## gaseous GeH2(PH3), name: dihydrido(phosphine)germanium
ωB97X-D3(BJ) results
stockholder (Hirshfeld) charge on Ge: -0.06 e
Hirshfeld charge per terminal H on the central Ge atom: -0.10 e
net charge on coordinated phosphine from Hirshfeld population analysis: 0.27 e

## wurtzite indium nitride, carbon interstitial (C_i), μi = μi(pure element) for every species
r2SCAN with HSE06 band edges results
remark: an unsure finite-size correction; a lower state may be missing; not checked against measurements
midgap formation energy: 0.71 eV
ground-state defect charge for EF − EV = Eg/2: 4 e